Compound & Symmetry & Case & Method & Remark & Result \\
\hline
wurtzite gallium nitride & #186 & (V$_\text{N}$ + Sc$_\text{Ga}$) complex, total spin moment of 0 μB in the +3 charge state and 1 μB in the +2 charge state, with a metastable structure in the +2 charge state & r²SCAN & the pair isn't bound at some charges; one vibration describes it poorly; one charge would lose its carrier to a band; such barriers missed their lab check, and real ones can be far lower & classical capture barrier from the configuration-coordinate curves (electron capture at charge +3) 2.10 eV; Marcus capture barrier (electron capture at charge +3) 0.81 eV; classical capture barrier from the configuration-coordinate curves (hole capture at charge +2) 0.49 eV; Marcus capture barrier (hole capture at charge +2) 0.34 eV \\
AlMe3 adsorbed on a free monolayer of MoSe2 & - & molecularly adsorbed at 0.66 per nm² & r2SCAN+rVV10 & - & shortest bond from adsorbate Al to surface Se 2.94 Å \\
H$_{3}$O⁺-assisted cleavage of the Mo–O bond by HF in water for the MoO$_{2}$(OH)-OMoO$_{2}$OH cluster model of MoO$_{3}$ & - & extra explicit H2O: 3, etchant: 1 mol/L, preassociated, pathway: metal binds incoming ligand first & PBE0-D3(BJ)/SMD//B3LYP-D4 & this method missed its lab check; includes the metal's uptake of water; the metal may hold too few waters; forms with a further bridge, which can be much lower, were left out & Gibbs energy of the reactant complex relative to the separated reactants (25 °C) 22.8 kJ/mol; Gibbs energy of the first intermediate relative to the separated reactants (with the bond whole and a new group other than water on the metal, 25 °C) 2.2 kJ/mol; Gibbs energy of the second transition state relative to the separated reactants (H transfer, 25 °C) 22.1 kJ/mol; Gibbs energy of the second intermediate relative to the separated reactants (with the bond whole and a new group other than water on the metal, 25 °C) 24.1 kJ/mol; Gibbs energy of the product complex relative to the separated reactants (25 °C) 22.4 kJ/mol \\
reactant complex of the gas-phase reaction Al(CH3CH(CH3)O)(CH3)2 + cyclo[OSiH2OSiH2OSiH2] → Al(OSiH2OSiH2OSiH2CH3)(CH3CH(CH3)O)(CH3) & - & singlet; second reactant: a molecular model of a siloxane ring of three Si; surface modeled: silica & ωB97M-V//ωB97X-D3(BJ) & not checked against measurements & enthalpy at 298 K relative to the separated reactants -96.2 kJ/mol \\
Na-for-Ti substitution in amorphous Ti$_{42}$Si$_{8}$N$_{50}$ & - & site-averaged & PBEsol on r2SCAN geometries & not checked against measurements; a learned potential made the glass; other atoms move most in some hops; some hops don't start from their lowest state; only 2 sites gave a value; sites were chosen for an easy hop of the host's atom & activation energy of the vacancy hop relative to Ti's own (barrier difference less binding) -0.29 eV \\
bare Mo(110) & - & C atom (in C5MoO5; bonded to O and Mo, and to 3 Mo of the surface; one of 3 alike) of the adsorbed product of the step Mo(CO)6 → Mo(CO)5* + CO*, coverage 0.89 per nm² & r2SCAN+rVV10 & the product may have lower forms & bond length C-O 1.28 Å; bond length C-Mo 2.12 Å; shortest bond length C-Mo (to the surface) 2.25 Å; longest bond length C-Mo (to the surface) 2.35 Å; height above the adsorbate-free surface's top heavy atom 1.6 Å \\
a-HfO$_{2}$ with a surface OH coverage of 6.7 per nm² & - & reaction O-H* + Hf(MeCp)2Me(OMe) → O-Hf(MeCp)2(OMe)* + CH4 (Hf(MeCp)2Me(OMe) = methoxo(methyl)bis(methylcyclopentadienyl)hafnium), 1.19 nm² periodic slab, gas held at 10 Pa & transition-state theory on HSE06-D3(BJ)//r2SCAN+rVV10 & r2SCAN+rVV10 missed its lab check on sticking probabilities; a lower path may exist; one patch of a glass that a learned potential made; with estimated vibrations & log10 of the net rate per site in s⁻¹, ignoring competing reactions (150 °C) -2.5; log10 of the net rate per site in s⁻¹, ignoring competing reactions (250 °C) 0.0; log10 of the net rate per site in s⁻¹, ignoring competing reactions (350 °C) 0.7; log10 of the net rate per site in s⁻¹, ignoring competing reactions (450 °C) 0.0 \\
reaction Ru(C2H5)Cp(CO)2* + H* → Ru(C2H5)(CO)2* + CpH* on Ru(0001) & - & - & r2SCAN+rVV10//rev-vdW-DF2 & this method puts whole depositions too far uphill & reaction energy (each species adsorbed separately) -0.59 eV \\
SiOₓ (amorphous, x = 1.5, cell formula Si$_{44}$O$_{66}$) & - & reaction Si-Si + HF → Si-F + H-Si of one molecule with one Si-Si bond, scission of a representative 2.32 Å Si–Si bond, attacked end attached to 3 O and 1 Si, leaving end to 2 O and 2 Si at 97°, 109° and 130° relative to the scissile bond & PBE0-D3(BJ) on r2SCAN+rVV10 geometries & the glass is a bond-switching model & calculated gap of the cell at Γ (before the molecule comes) 5.01 eV; calculated gap of the cell at Γ (with the molecule beside it, before it reacts) 4.95 eV; calculated gap of the cell at Γ (in the product) 5.10 eV \\
gas-phase dissociative electron attachment e⁻ + CF3COMe → CF3CO⁻ + CH3 & - & parent molecule: 1,1,1-trifluoroacetone & ωB97M-V//ωB97X-D3(BJ) & not checked against measurements & thermochemical threshold energy at 0 K 2.23 eV \\
TlS (thallium monosulfide) & #166 & structure optimized with r2SCAN & r2SCAN + SOC + Boltzmann transport with a constant mean free path & the same calculation in r2SCAN missed its lab check; without dispersion, so weakly bound layers or chains may lie too far apart; its Fermi surface is small, so slight doping could change this greatly; it has a gap, or nearly one, in some functional, so may be no metal; so anisotropic that a polycrystal's value can lie far from the mean & ordinary weak-field Hall coefficient at 295 K (negative if electron-like) (field along a) -94.4 ×10⁻¹⁰ m³/C; ordinary weak-field Hall coefficient at 295 K (negative if electron-like) (field along c) -338 ×10⁻¹⁰ m³/C; ordinary weak-field Hall coefficient at 295 K (negative if electron-like) (averaged over directions) -175 ×10⁻¹⁰ m³/C \\
Ge-doped rocksalt AlN with Ge on 6.25% of cation sites and charge-compensating cation vacancies on 2.08% & - & fully relaxed Al$_{44}$Ge$_{3}$N$_{48}$ supercell, one special quasi-random structure & r2SCAN+rVV10 & - & effective coordination number of Al 6.0; mean bond length of Al 2.018 Å; effective coordination number of Ge 5.9; mean bond length of Ge 1.991 Å; effective coordination number of N 5.8; mean bond length of N 2.017 Å \\